First-principles data

Q: What does r2SCAN+rVV10 give for SSe3SnW (Cm)?
A: The theoretical band gap is 0.00 eV.

Task: estimate the EAM (force field) result for Co6TaW (Pmm2) (+2% (001) biaxial strain).
Answer: volume 12.4 Å³/atom